Calculated properties

Within r²SCAN, In3PdRh2 (space group P-3m1, No. 164) is found to have a mean Bader atomic volume of rhodium of 18.4 Å³, a mean Bader atomic volume of palladium of 17.8 Å³ and a mean Bader atomic volume of indium of 15.4 Å³.